We ran G0W0@ωB97X-D3(BJ)//ωB97X-D3(BJ) on gaseous RhCp(C2Me2)(CO) (name: (2-butyne)(carbonyl)(cyclopentadienyl)rhodium) (remark: not checked against measurements) and found that its BE of occupied level 13 (levels counted from the highest, degeneracies grouped) is 14.7 eV, its BE of occupied level 14 (levels counted from the highest, degeneracies grouped) is 14.9 eV, its BE of occupied level 15 (levels counted from the highest, degeneracies grouped) is 15.0 eV, its BE of occupied level 16 (levels counted from the highest, degeneracies grouped) is 15.2 eV, its BE of occupied level 17 (levels counted from the highest, degeneracies grouped) is 16.1 eV and its BE of occupied level 18 (levels counted from the highest, degeneracies grouped) is 17.6 eV.
We ran G0W0@ωB97X-D3(BJ)//ωB97X-D3(BJ) on gaseous GeCl3(O2CH) (name: trichloro(formato)germane) (remark: not checked against measurements) and found that its BE of occupied level 13 (levels counted from the highest, degeneracies grouped) is 21.9 eV, its BE of occupied level 14 (levels counted from the highest, degeneracies grouped) is 25.6 eV, its BE of occupied level 15 (levels counted from the highest, degeneracies grouped) is 26.9 eV, its BE of occupied level 16 (levels counted from the highest, degeneracies grouped) is 31.8 eV and its BE of occupied level 17 (levels counted from the highest, degeneracies grouped) is 34.4 eV.
When gaseous TiCpBr2 (name: dibromo(cyclopentadienyl)titanium) is calculated with G0W0@ωB97X-D3(BJ)//ωB97X-D3(BJ) (remark: not checked against measurements), the BE of occupied level 13 (levels counted from the highest, degeneracies grouped) is 18.4 eV, the BE of occupied level 14 (levels counted from the highest, degeneracies grouped) is 18.9 eV, the BE of occupied level 15 (levels counted from the highest, degeneracies grouped) is 23.2 eV, the BE of occupied level 16 (levels counted from the highest, degeneracies grouped) is 23.4 eV and the BE of occupied level 17 (levels counted from the highest, degeneracies grouped) is 27.9 eV.
We ran G0W0@ωB97X-D3(BJ)//ωB97X-D3(BJ) on gaseous cod (name: 1,5-cyclooctadiene) and found that its BE of occupied level 13 (levels counted from the highest, degeneracies grouped) is 17.9 eV and its BE of occupied level 14 (levels counted from the highest, degeneracies grouped) is 19.6 eV.